Computed values

r2SCAN on r2SCAN+rVV10 geometries gives a C atom (bonded to H and 2 O, and to O of the surface) of intact adsorbed HCOOH on bare monoclinic ZrO2(-111) (coverage 0.75 per nm²) (remark: at best metastable, as a reacted form is lower) a Bader effective charge of carbon in the ground state of 1.61 e, a Bader charge of C with the core hole (hole charge included) of 0.45 e and a screening electrons gained by the adsorbate with the core hole (Bader count, which overstates charge transfer) of 0.72.

HSE06 on r2SCAN geometries gives an In atom (neighbours O at 2.05, 2.10, 2.11, 2.11 and 2.22 Å; nearest metal In at 3.16 Å; 4.99 Å from the defect) at an O vacancy (charge +1; the missing O was bonded to 2 In and 2 Ga; nearest metals Ga at 1.8 Å, Ga at 2.2 Å, In at 2.5 Å, In at 2.6 Å and In at 3.6 Å) in amorphous In-Ga-O with In:Ga = 3:1 (remark: a learned potential made the glass; it may ionize in a larger cell; this form is never the stable one in HSE06) an atomic s spin population ρ_s in the PAW sphere of 0.007 electrons, a p-orbital spin population in the atom's PAW sphere of 0.002 electrons and a d-orbital spin population in the atom's PAW sphere of 0.001 electrons.

ωB97M-V//ωB97X-D3(BJ) predicts that the gas-phase dissociation WF5(OEt)⁻ → WF5⁻ + OEt (remark: not checked against measurements; a structure keeps a stray imaginary mode) has a dissociation energy at 0 K of 3.93 eV.

HSE06 hybrid DFT predicts that N vacancy close to the Si(001)/Si2N2O interface (distance to interface 2 = 1.7 Å, in a-Si2N2O, Si coordination number 3) (remark: one site in one model; a nearby site is lower; a lower state of another sort isn't counted; this method missed its lab check; includes rebonding) has a ΔQ = (Σ m_i ΔR_i²)^½ between charge states +1 and 0 of 6.5 amu^½ Å.

rev-vdW-DF2//r2SCAN+rVV10 gives the reaction [C5H9O2]* + MoO2Cl2 → Cl* + [C5H9O2]MoO2Cl at a full inhibitor layer of pivalic acid (bound by tBuCOOH + NH2* → C5H9O2* + NH3; 3.4 per nm²), less one molecule per cell, on NH2/NH-terminated amorphous Si3N4 (4.3 NH2/nm², 4.3 NH/nm²) (1.16 nm² supercell) (remark: not checked against measurements; from a constrained structure, not a true saddle; its edge-sharing tetrahedra may be unusually reactive; one patch of a glass that a learned potential made; the slab has a lower form) an apparent activation energy relative to the separated reactants of 0.48 eV and an activation energy E_a referenced to the adsorbed state of 1.30 eV.

rev-vdW-DF2//r2SCAN+rVV10 predicts that the reaction Si-H* + Ru(PhEt)(Et-chd) → Si-Ru(PhEt)(Et-chd·H)* (Ru(PhEt)(Et-chd) = (1-ethyl-1,4-cyclohexadiene)(ethylbenzene)ruthenium) on Si(100)-(2×1):H with one H per dimer atom (1.18 nm² supercell) (remark: not checked against measurements) has an energy of the adsorbed products relative to the separated reactants, with surface annealing of -0.84 eV.

binary-encounter-Bethe (BEB) theory on Hartree-Fock orbitals with an ωB97M-V threshold predicts that gaseous CrOF4 (name: tetrafluorooxochromium) (remark: not checked against measurements; its ionization threshold is unsure; Hartree-Fock's electronic state may differ from DFT's) has a Maxwellian-averaged ionization rate coefficient at an electron temperature of 2 eV of 1.4e-17 m³/s, a Maxwellian-averaged ionization rate coefficient at an electron temperature of 3 eV of 2.4e-16 m³/s, a Maxwellian-averaged ionization rate coefficient at an electron temperature of 5 eV of 3.1e-15 m³/s and a Maxwellian-averaged ionization rate coefficient at an electron temperature of 10 eV of 2.7e-14 m³/s.

transition-state theory on optB88-vdW//r2SCAN+rVV10 predicts that the reaction Ru(tmm)(CO)3 → Ru(tmm)(CO)2* + CO* (Ru(tmm)(CO)3 = tricarbonyl(trimethylenemethane)ruthenium) at a full inhibitor layer of aniline (bound by aniline → C6H6N* + H*; 4.5 per nm²) on bare C54-TiSi2(001) (1.57 nm² cell, gas at 10 Pa) (remark: not checked against measurements; from a constrained structure, not a true saddle; the final products' energy is unknown; the inhibitors move aside, over an unknown barrier; the slab has a lower form; with estimated vibrations) has a log10(net TOF / s⁻¹) at 150 °C, without competing reactions of -55.1, a log10(net TOF / s⁻¹) at 250 °C, without competing reactions of -45.0 and a log10(net TOF / s⁻¹) at 350 °C, without competing reactions of -38.1.

DD-RSH-CAM gives an iridium substitutional on indium (Ir_In) in ZnInGaO4 (space group No. 160) an Ir–O nearest-neighbour bond length for charge +4 of 1.88 angstrom, an off-center displacement of Ir (charge state +4) of 0.06 angstrom, an Ir–O nearest-neighbour bond length for charge +2 of 1.89 angstrom, an off-center displacement of Ir (charge state +2) of 0.02 angstrom, an Ir–O nearest-neighbour bond length for charge +1 of 2.00 angstrom and an off-center displacement of Ir (charge state +1) of 0.02 angstrom.

DLPNO-CCSD(T)/CBS//B3LYP-D4 plus ωB97M-V/SMD solvation gives the Si–N bond-breaking reaction between OH⁻ and a cluster mimicking silicon nitride (SiF3-NH2) under aqueous conditions (3 additional explicit water molecules, 1 M etchant, associative mechanism) (remark: this method missed its lab check; the change with temperature is unreliable; ωB97M-V's Si-N barriers are far below those from measured etch rates) a log10(k_Eyring/s⁻¹) per bond at 80 °C with 1 mol/L etchant of 5.0.

r2SCAN meta-GGA gives an H atom (neighbours In at 1.79 Å (which has 5 O), In at 2.38 Å (5 O); nearest O at 2.79 and 2.96 Å) at an O vacancy holding two H (charge 0; as two H on metals; the missing O was bonded to 3 In and 1 Zn; nearest metals In at 2.0 Å, In at 2.5 Å, Zn at 2.5 Å, In at 2.7 Å and In at 2.8 Å) in a-InGaZnO (In:Ga:Zn = 5:1:3) (remark: such values missed their lab check, which had only other elements; a learned potential made the glass; includes a lasting rearrangement of the glass) a ²H quadrupole coupling C_Q (eQV_zz/h) of 0.055 MHz and an EFG asymmetry parameter η of 0.12.

transition-state theory on HSE06-D3(BJ)//r2SCAN+rVV10 predicts that the reaction Mo(CO)6 → Mo(CO)5* + CO at a full inhibitor layer of (dimethylamino)trimethylsilane (bound by SiMe3(NMe2) + H* → SiC3H9* + C2H7N; 2.8 per nm²), less one molecule per cell, on a-SiO2 with a surface OH coverage of 4.1 per nm² (supercell area 1.45 nm², p_gas = 10 Pa) (remark: not checked against measurements; one patch of a glass that a learned potential made; the slab has a lower form; with estimated vibrations) has an Arrhenius activation energy at 250 °C, relative to the adsorbed state of 1.42 eV, a log10 of the rate constant from the adsorbed state in s⁻¹ at 250 °C of -0.9, a lg(k_rev/s⁻¹), T = 250 °C of 9.7, an Arrhenius desorption energy E_des of the gaseous product, T = 250 °C of 0.10 eV, a log10 of the desorption rate constant of the gaseous product in s⁻¹ at 250 °C of 12.6 and a log10 of the reaction probability at 250 °C of -11.8.

a collision-limit estimate on r2SCAN-D4//PBE0-D3(BJ) predicts that the gas-phase reaction Cr(CO)5(SMe2) → Cr(CO)5 + Me2S (remark: not checked against measurements) has a log₁₀ of the upper-bound high-pressure-limit rate coefficient in s⁻¹ at 200 °C of 2.9, a log₁₀ of the upper-bound high-pressure-limit rate coefficient in s⁻¹ at 300 °C of 5.7 and a log₁₀ of the upper-bound high-pressure-limit rate coefficient in s⁻¹ at 400 °C of 7.6.

r2SCAN meta-GGA predicts that a calcium substitutional on carbon (Ca_C) in 4H-SiC (space group No. 186) (at the 2b Wyckoff position with 4 Si nearest neighbours, average distance 1.88 Å) (remark: this charge state isn't settled) has a QTAIM charge of the Ca atom with the defect in the 0 charge state of 0.93 e.

r2SCAN+rVV10 predicts that H-covered InP(110) at a coverage of 8.2 H atoms/nm², starting from the clean surface (1.47 nm² surface cell) has a N_broken (back bonds, per cell) of 0.0.

PBE0-D3(BJ)//ωB97X-D3(BJ) gives the gas-phase electron–Ir(O)H2 collision process yielding the Ir(O)H⁺ fragment ion, a neutral H atom and 2 free electrons (remark: not checked against measurements) a thermochemical threshold at 0 K of 12.15 eV.